Computed values

r²SCAN run on amorphous form of InGaZnO4, Zn atom (bonded to 5 O; 2.62 Å from the defect) at interstitial H (charge -1; as a hydroxyl; nearest metals Zn at 2.6 Å, Zn at 2.7 Å, In at 2.7 Å, Ga at 3.1 Å and Ga at 3.3 Å) (remark: such values missed their lab check; a learned potential made the glass; metals trap two of the electrons, and in HSE06 such forms are almost never as stable as charge +1; includes a lasting rearrangement of the glass) finished: ⁶⁷Zn NMR quadrupolar coupling parameter C_Q = 19.4 MHz, ηQ = 0.87